Calculated properties

Within r²SCAN + Landauer transport, Al solute at the fcc Rh Σ3 (111)[1-10] STGB (coherent twin) (substituting for Rh, 3.2 solute atoms per nm²) (remark: this method missed its lab check on pure metals' clean boundaries; may not be converged) is found to have a specific resistance added to the clean boundary's of 0.229 fΩ m², a specific resistance of 0.302 fΩ m², a mean electron reflection probability of 40.1 % and a Landauer conductance per area of 1.325 ×10¹⁵ S/m².

Within r²SCAN + T-matrix and Boltzmann transport, a Mo dopant on a Ga site (Mo_{Ga}) in GaN (charge +1, 2 unpaired electrons, no free-carrier scattering, 1e20 defects/cm³, 300 K, relaxation-time approximation) (remark: this method missed its lab check on dopants that give free carriers; the defect's scattering is probably a little low; leaves out scattering by the defect's spin or reorientation) is found to have a phonon frequency (below which 50% of the heat is carried) of 2.4 THz and a phonon mean free path (below which 50% of the heat is carried) of 590 nm.

A Si atom (bonded to 4 O at 1.59 to 1.65 Å; 3.5 Å from the defect's centre; 2.2 Å into the amorphous SiO2 from the interface) at an O vacancy (charge 0; 1.2 Å into the amorphous Al2O3 from the interface) in a stack of amorphous Al2O3 on amorphous SiO2 was studied in PBEsol ΔSCF on HSE06 geometries (remark: atoms' shifts narrowly missed their lab check; one small model of the interface; the frozen core made Si's shifts 12% too large in test molecules), where its core-level Si 2p binding-energy shift (relative to the mean line inside the amorphous SiO2 without the defect) equals -0.52 eV, its initial-state part of the Si 2p shift (relative to the mean line inside the amorphous SiO2 without the defect) equals -0.30 eV and its final-state (screening) part of the Si 2p shift (relative to the mean line inside the amorphous SiO2 without the defect) equals -0.22 eV.

w-Al0.67Sc0.33N:(Ti,C) with Ti substituting 4.17% of cations and C substituting 4.17% of anions (stress-free, one quasi-random Al30Sc16Ti2C2N46 cell, uniform polarization reversal through the layered hexagonal structure) was studied in PBEsol (remark: the same calculation in r2SCAN+rVV10 missed its lab check; real films switch at far lower fields), where its intrinsic coercive field from the path's steepest slope (forward) equals 7.6 MV/cm and its intrinsic coercive field from the path's steepest slope (backward) equals 6.4 MV/cm.

Within PBEsol, interstitial H in an amorphous SiO2 stack with Ru(0001) electrodes on both sides and 1.1 extra O per nm² (3.2 Å inside the electrode from interface 2, 10.5×10¹³ per cm²) (remark: one site in one model; only its sign was checked against measurements) is found to have a shift of the electron barrier (positive if the effective work function rises) of -0.01 eV.

a supported Ir_2 cluster on a single layer of MoS2 (lowest form found, unreacted with the surface) was studied in rev-vdW-DF2 (remark: the same calculation in r2SCAN+rVV10 missed its lab check; rests on an intact structure that is metastable against reacting with the surface), where its binding energy per atom against isolated adatoms (positive if bound) equals 0.64 eV, its energy to detach one atom as an isolated adatom equals 1.28 eV, its energy per atom relative to the bulk metal equals 3.62 eV and its binding energy per atom against free atoms (positive if bound) equals 4.08 eV.

Within rev-vdW-DF2, an adlayer of iPr-amd on Ni/Si-terminated NiSi(111) (1.54 nm² cell, iPr-amd: N,N'-diisopropylacetamidinate) (remark: not checked against measurements) is found to have a mean formation energy per adsorbate (0.6 per nm², against CH4(g), NH3(g) and H2(g)) of 4.61 eV, a mean formation energy per adsorbate (1.3 per nm², against CH4(g), NH3(g) and H2(g)) of 4.75 eV, a mean formation energy per adsorbate (1.9 per nm², against CH4(g), NH3(g) and H2(g)) of 5.17 eV and a mean formation energy per adsorbate (2.6 per nm², against CH4(g), NH3(g) and H2(g)) of 5.88 eV.

HfO2 in the polar orthorhombic Pca2_1 phase ((001) film at +1% biaxial strain, uniform polarization reversal with oxygen crossing the cation planes, through Pbcm) was studied in r²SCAN+rVV10, where its volume per cation site (at the transition state) equals 32.51 Å³ and its calculated band gap (at the transition state) equals 4.80 eV.